Calculated properties

tetragonal YScSe [No. 129] | PBEsol | formation enthalpy: -1.14 eV/atom
cubic K2CaPbI6 [No. 225] | MACE-MPA-0 (machine-learned potential) | formation enthalpy: -1.34 eV/atom
tetragonal U2RhTl8 [No. 123] | HSE06 (remark: doubtful: it includes the strain energy of another functional's geometry) | formation enthalpy: 0.16 eV/atom
orthorhombic Ni2In3Bi [No. 42] | r2SCAN | formation enthalpy: -0.05 eV/atom